Computed values

Compound & Symmetry & Method & Remark & Result & expt. \\
\hline
Na$_{10}$H(CH$_3$)(CN$_2$)$_4$ & P-1 & r²SCAN+rVV10 & - & bulk modulus 43 GPa & - \\
O11 P2 Si3(010) surface & P-1 & r²SCAN+rVV10 & - & ionization potential 8.60 eV & - \\
B20 osmium monosilicide & - & DFT (r2SCAN) & - & formation energy -0.38 eV per atom & formation enthalpy = -65.2 kJ/mol, or -0.338 eV/atom (298 K) \\
Dy2 Na1 O4 Rb1 & R-3m & hybrid DFT (HSE06) & 4f levels left out & calculated band gap 5.37 eV & - \\
Ca2Sc2O5 & Cmcm & hybrid DFT (HSE06) & - & calculated least direct gap 5.08 eV & - \\
Al3 Co1 O6 & Cm & hybrid DFT (HSE06) & - & calculated band gap 4.22 eV & - \\
Al8 La7 O24 Th1(10-10) surface & R32 & DFT (r2SCAN) & - & surface energy 1.56 J/m² & - \\
Bi1 In1 K2 S4 & P2/c & the study of doping limits (r²SCAN+rVV10, against HSE06's band edges) & - & p-type doping limit above the valence-band top 0.30 eV; n-type doping limit below the conduction-band bottom 0.83 eV; higher doping limit 0.83 eV & - \\